Computed values

ordered Hf0.5Zr0.5SSe [#164], biaxial ε_∥ = +1%, (0001) plane
functional: HSEsol
calculated min. direct gap: 1.741 eV

HfZr2TiO8 [C222]
functional: DFT (PBE)
calculated min. direct gap: 3.020 eV

ordered BeZnS0.5Te1.5 [#8], biaxial ε_∥ = +1%, (001) plane
functional: HSE06@PBE
calculated min. direct gap: 2.138 eV

zincblende InN, biaxially strained by -4.5% in the (001) plane, cell otherwise fixed
functional: HSEsol
calculated min. direct gap: 0.594 eV
measured: unstrained InN (zincblende, F-43m): band gap 0.61 eV (direct)